formula & system & method & remark & quadrupole coupling C_Q of ⁷¹Ga [MHz] \\
\hline
amorphous InGaZnO$_4$ with a low mass density of 5.53 g cm⁻³ & Ga atom (bonded to 4 O; 3.94 Å from the defect) at interstitial H (charge -1; as H on metal; nearest metals In at 1.9 Å, In at 2.0 Å, In at 3.6 Å, In at 3.7 Å and In at 3.7 Å) & LAK on r²SCAN geometries & such values missed their lab check; a learned potential made the glass; usually not the lowest form at this charge & 14.1 \\